Simulation summary

Compound & Symmetry & System & Method & Remark & Result \\
\hline
AlNaSi$_2$O$_6$ jadeite & - & under biaxial strain of -1.5% in the (001) plane & r2SCAN & doubtful & hole mass (harmonic mean over directions) 2.835 m_e \\
monoclinic AlGaInN$_3$ & Cm & [001], [010] shear strain component = +2.25% & PBE & - & hole mass (harmonic mean over directions) 0.358 m_e; energy relative to the unstrained cell 1.824 meV/atom; shear stress 2.049 GPa \\
tetragonal Al$_3$As$_2$Sb & I$\bar{4}$m2 & +1.5% strain applied along the [001] axis & PBE+D3(BJ) & - & hole mass (harmonic mean over directions) 0.209 m_e \\
monoclinic lithium carbonate & - & - & PBEsol & doubtful & hole mass (harmonic mean over directions) 5.251 m_e \\
orthorhombic Ge$_4$SSe$_3$ & Pmc2$_1$ & uniaxial [100] strain of -3%, laterally clamped & LDA & - & hole mass (harmonic mean over directions) 0.294 m_e \\
tetragonal Cs$_2$FI & P4/mbm & - & PBEsol & - & hole mass (harmonic mean over directions) 0.735 m_e \\
hexagonal sodium sulfide & P6$_3$/mmc & at 8 gigapascals & PBE & - & hole mass (harmonic mean over directions) 0.560 m_e \\
monoclinic GeSi$_2$N$_4$ & Cc & under biaxial strain of -1.5% in the (001) plane & PBEsol & doubtful & hole mass (harmonic mean over directions) 1.281 m_e \\
orthorhombic Zr$_2$Pb$_4$Sb$_2$O$_{13}$ & Imm2 & at 3 gigapascals & PBE & doubtful & hole mass (harmonic mean over directions) 0.913 m_e \\
trigonal ZnMgO$_2$ & P3m1 & under biaxial strain of -3% in the (10$\bar{1}$0) plane & PBEsol & - & hole mass (harmonic mean over directions) 1.198 m_e; energy relative to the unstrained cell 19.38 meV/atom; mean in-plane stress, positive in tension -11.38 GPa \\
monoclinic In2GaAlO6 (indium gallium aluminum oxide) & Cm & +2.25% shear strain between [100] and [010] & PBEsol & - & hole mass (harmonic mean over directions) 2.622 m_e; energy relative to the unstrained cell 0.808 meV/atom; shear stress 1.011 GPa \\
orthorhombic Pb$_2$Cs$_2$Br$_3$I$_3$ & Cmmm & - & LAK & - & hole mass (harmonic mean over directions) 0.190 m_e \\
monoclinic zinc pyroarsenate & C2/m & - & PBE & - & hole mass (harmonic mean over directions) 1.613 m_e \\
Pb2AlTaO6 & P4/mmm & - & PBEsol & - & hole mass (harmonic mean over directions) 0.461 m_e \\
Li3N & P6/mmm & +1% biaxial strain in the (0001) plane & AM05 & - & hole mass (harmonic mean over directions) 1.384 m_e; energy relative to the unstrained cell 1.057 meV/atom; mean in-plane stress, positive in tension 1.438 GPa \\
bismuth sulfide & - & two-dimensional (2D) nanosheet, +6% uniaxial strain along the shortest lattice vector & PBE & doubtful & hole mass (harmonic mean over directions) 0.715 m_e \\